| Crystal | System | Method | Remark | Thermochemical threshold at 0 K [eV] |
|---|---|---|---|---|
| gas-phase dissociative electron attachment e⁻ + P(NH2)(NHtBu)2 → P(NH2)(NHtBu) + NHtBu⁻ | - | ωB97M-V//ωB97X-D3(BJ) | not checked against measurements | 2.54 |
| gas-phase dissociative electron attachment e⁻ + Sc(NMe2)2(OH) → Sc(NMe2)(OH)⁻ + NMe2 | - | ωB97M-V//ωB97X-D3(BJ) | not checked against measurements | 3.08 |
| gas-phase dissociative electron attachment e⁻ + SbCl2(NEtMe) → SbCl(NEtMe)⁻ + Cl | - | B2GP-PLYP-D3(BJ)//ωB97X-D3(BJ) | not checked against measurements | 1.97 |
| the gas-phase dissociative ionization e⁻ + RuH(iPr-amd)(CO)2 → RuH(CO)2 + iPr-amd⁺ (rearranged) + 2 e⁻ | iPr-amd: N,N'-diisopropylacetamidinato | ωB97M-V//ωB97X-D3(BJ) | not checked against measurements | 9.65 |
| gas-phase dissociative ionization e⁻ + Hf(OMe)4(NMe3) → Hf(OMe)4⁺ + NMe3 + 2 e⁻ | - | B2GP-PLYP-D3(BJ)//ωB97X-D3(BJ) | not checked against measurements | 10.02 |
| gas-phase dissociative ionization e⁻ + PMe2(SiMe3) → PMe2⁺ + SiMe3 + 2 e⁻ | - | ωB97M-V//ωB97X-D3(BJ) | not checked against measurements | 10.90 |
| gas-phase dissociative electron attachment e⁻ + CrO2(NEtMe)2 → CrO(NEtMe)2 + O⁻ | - | B2GP-PLYP-D3(BJ)//ωB97X-D3(BJ) | not checked against measurements; the double hybrid and the other functionals disagree; spin-contaminated | 5.38 |
| gas-phase ion-pair formation e⁻ + Se(NMe2) → Se⁻ + NMe2⁺ (rearranged) + e⁻ | - | CCSD(T)//ωB97X-D3(BJ) | not checked against measurements | 6.23 |
| dissociative electron attachment to gas-phase AsH2(NiPr2) yielding AsH(NiPr2)⁻ + H | - | r2SCAN-D4//ωB97X-D3(BJ) | not checked against measurements | 1.85 |
| the gas-phase dissociative ionization e⁻ + Ta(CH2SiMe3)Cl4 → Ta(CH2SiMe3)Cl3⁺ + Cl + 2 e⁻ | - | B2GP-PLYP-D3(BJ)//ωB97X-D3(BJ) | not checked against measurements | 10.31 |
| gas-phase ion-pair formation e⁻ + NbCl5(OMe2) → NbCl4(OMe2)⁺ + Cl⁻ + e⁻ | - | PBE0-D3(BJ)//ωB97X-D3(BJ) | not checked against measurements | 6.61 |
| gas-phase dissociative electron attachment e⁻ + TaCl4(hfac) → TaCl3(hfac) + Cl⁻ | hfac: hexafluoroacetylacetonato | B2GP-PLYP-D3(BJ)//ωB97X-D3(BJ) | not checked against measurements | -0.11 |
| gas-phase dissociative ionization e⁻ + Ti(SiH3)(NMe2)3 → Ti(SiH3)(NMe2)2 + NMe2⁺ (rearranged) + 2 e⁻ | - | PBE0-D3(BJ)//ωB97X-D3(BJ) | not checked against measurements | 9.34 |
| gas-phase dissociative ionization e⁻ + Co(vtms)(CO)2(NO) → Co(vtms)(CO)(NO)⁺ (rearranged) + CO + 2 e⁻ | vtms: vinyltrimethylsilane | ωB97M-V//ωB97X-D3(BJ) | not checked against measurements; far from the other functionals; spin-contaminated | 7.56 |
| the gas-phase dissociative ionization e⁻ + B(NH2)(NHtBu)2 → B(NHtBu)2⁺ + NH2 + 2 e⁻ | - | PBE0-D3(BJ)//ωB97X-D3(BJ) | not checked against measurements | 9.86 |
| gas-phase ion-pair formation e⁻ + MnEt(CO)5 → Mn(CO)5⁻ + C2H5⁺ + e⁻ | - | ωB97M-V//ωB97X-D3(BJ) | not checked against measurements; far from the other functionals; the double hybrid and the other functionals disagree | 7.58 |